First-principles data

With hybrid DFT (HSE06), we obtain for LaCu2GaGe [I4mm, tetragonal] a calculated band-gap energy of 0.00 eV.
Calculations on Fe7Pd [Im-3m, cubic] with hybrid DFT (HSE06) yield a calculated band-gap energy of 0.00 eV.
With BLYP, we obtain for Mg4ZnS2Se3 [Imm2] (+1.5% biaxial strain in the (001) plane) a calculated band-gap energy of 2.62 eV.
Calculations on VNiSi [C2/m, monoclinic] with HSE03 yield a calculated band-gap energy of 0.00 eV.
With TASK, we obtain for LiNbO2 [P63/mmc, hexagonal] a calculated band-gap energy of 1.96 eV.
With hybrid DFT (HSE06), we obtain for L10 MnPd [P4/mmm, tetragonal] ((001) biaxial strain, ε = +0.5%) a calculated band-gap energy of 0.00 eV.
Calculations on Ca2PdRh [Fm-3m, cubic] with revTPSS yield a calculated band-gap energy of 0.00 eV.
With hybrid DFT (HSE06), we obtain for ordered Zr2Ge0.5Si0.5 [I422, tetragonal] a calculated band-gap energy of 0.00 eV.